Calculated properties

When the reaction Hf(acac)2* + F* + Hacac(g) → Hf(acac)3* + HF(g) at a top Hf atom (originally bonded to already come out onto the surface, 6.3 Å from its site, and has 6 F) on fluorinated monoclinic HfO2(-111), with 18.3 F per nm² (in a rebuilt form of the surface, 1.31 nm² cell) is calculated with RPBE//r²SCAN+rVV10 (remark: not checked against measurements; crowded by its periodic images; the surface has many rebuilt forms, and lower ones may exist; the surface is metastable, as it has a lower form), the ΔE of ligand uptake is 0.99 eV.

When zinc replacing molybdenum at the 71-degree mixed (1/2)⟨111⟩ dislocation in Mo [Im$\bar{3}$m] (b = 1/2⟨111⟩, ξ ∥ ⟨111⟩, (110) glide plane, defect repeated periodically every 8.1 Å along the line) is calculated with GGA-PBEsol, the distance between Zn and its closest neighboring atom at the core is 2.49 Å, the Loewdin partial charge of the zinc atom at the dislocation core is 1.06 e, the separation between the most favourable binding site and the centre of the dislocation core is 1.3 Å and the excess Voronoi volume of the lowest-energy site, evaluated in the undecorated dislocation core is -3.4 %.

We ran HSE on Re replacing Ga ($\mathrm{Re_{Ga}}$) in GaN (most stable configuration of each charge state) (remark: not checked against measurements) and found that its relaxation volume ΔV$_{rel}$ of the 0 charge state is 4.2 Å3, its slope of the defect formation energy versus biaxial strain in the (001) plane (tensile positive) for charge state 0 is -120 meV/% and its strain coefficient of the formation energy for uniaxial stress along [100], tension positive, charge state q = 0 is -41 meV/%.

When the reaction CH2NH* → CH2* + NH* on Si-terminated IrSi(011) (axes b < a < c) is calculated with optB88-vdW//rev-vdW-DF2 (remark: not checked against measurements), the reaction energy E$_{rxn}$, non-interacting separate adsorbates is 0.62 eV.